Simulation summary

Crystal; Symmetry; System; Method; Remark; Result
In8Bi7P; Imm2, #44; -; r2SCAN meta-GGA; -; volume 39 Å³/atom
Ba2LuBiO6; C2/m, #12; substitutional germanium impurity at the bismuth site, on 1 of 4 sublattice sites; PBEsol+D3; doubtful: it includes the strain energy of another functional's geometry; substitution energy -0.9 eV
BaYBi; I4/mmm, #139; (100) face, thickness t = 7.3 Å; DFT (PBEsol); -; work function 2.8 eV
Y3GeC; Cmcm; (100) surface, 3.7 Å film; r2SCAN+SOC; doubtful: the cells may differ in a second way, such as a distortion that only some of them made, so their differences needn't come from the stated change; surface energy 1.0 J/m2
tetragonal Pt3Al; P4/mbm, #127; substitutional zirconium impurity at the aluminum site, on 1 of 8 sublattice sites; r2SCAN meta-GGA; -; density of states within about 0.4 eV of the Fermi level 0.538 states/eV per atom
HfSn3S8; Pm, #6; substitutional niobium impurity at the tin site (site 2 of 3), on 1 of 6 sublattice sites; HSE06+D3(BJ); doubtful: a missing or small moment may come from starting with too little spin, or none; "calculated widest gap near the Fermi level 0.328 eV; calculated gap between filled and empty levels 0.000 eV; net spin moment of the cell 0.000 μB; largest spin moment on one atom 0.000 μB"
Cd2In2O5; R3m, #160; neutral oxygen vacancy defect (site 4 of 5), 36-atom supercell, referenced to the pure elements; SevenNet-0+D3(BJ) (machine-learned potential); -; formation energy 2.7 eV
Mg3GaSn4; Pmmm; -; optB88-vdW; doubtful; density of states within about 0.4 eV of the Fermi level 0.426 states/eV per atom
MnIr3; I4/mmm; neutral B interstitial, 32-atom cell, Ir-rich; BEEF-vdW; doubtful: it includes the strain energy of another functional's geometry; formation energy 1.0 eV
Ga4Al2P3Sb3; P3m1, #156; neutral gallium vacancy defect (site 2 of 4), 36 atoms per supercell; r2SCAN meta-GGA; -; "mean outward shift of the defect site's first shell of neighbours -0.302 Å; largest shift of a host atom 0.383 Å"
4Ha-TaSe2; -; -; optPBE-vdW; -; density of states within about 0.4 eV of the Fermi level 0.677 states/eV per atom
ordered Mo0.25W0.75Te2; Pm, #6; -; r2SCAN+SOC; doubtful: it includes the strain energy of another functional's geometry; formation energy -0.1 eV/atom